DFT results

CrCoAl12 (Amm2) / r²SCAN / ρλ product along the least favorable axis: 53.2 ×10⁻¹⁶ Ω m²
Yb2In (Pnma) / r²SCAN / ρλ product along the least favorable axis: 39.5 ×10⁻¹⁶ Ω m²
Y-Ni-Sn compound YNiSn₄ (No. 65) / r²SCAN / ρλ product along the least favorable axis: 54.5 ×10⁻¹⁶ Ω m²
Hf6CoGa2 (P-62m) / r²SCAN / ρλ product along the least favorable axis: 24.9 ×10⁻¹⁶ Ω m² / spin polarization of the current: 8 %
Ag₃PtCl₂F₆ (No. 12) / r²SCAN / ρλ product along the least favorable axis: 81.1 ×10⁻¹⁶ Ω m² / spin polarization of the current: -27 %
La-Mg-Ni compound La₂MgNi₂ (No. 71) / r²SCAN / ρλ product along the least favorable axis: 20.9 ×10⁻¹⁶ Ω m² / spin polarization of the current: 18 %
ScTiSb (P4/nmm) / r²SCAN / ρλ product along the least favorable axis: 39.3 ×10⁻¹⁶ Ω m²
Ca-Bi compound CaBi (No. 194) / r2SCAN+rVV10 / ρλ product along the least favorable axis: 94.6 ×10⁻¹⁶ Ω m²
Sc₆SiTe₃Se₂ (No. 12) / r²SCAN / ρλ product along the least favorable axis: 41.4 ×10⁻¹⁶ Ω m²
Nd-Zn-In compound NdZnIn (No. 194) / r²SCAN / ρλ product along the least favorable axis: 45.4 ×10⁻¹⁶ Ω m²
SrPd₂Ge₂ (strontium palladium germanide) (No. 139) / r²SCAN / ρλ product along the least favorable axis: 12.9 ×10⁻¹⁶ Ω m²
NbFe₄P₂ (niobium iron phosphide) (No. 136) / r²SCAN / ρλ product along the least favorable axis: 23.1 ×10⁻¹⁶ Ω m² / spin polarization of the current: 1 %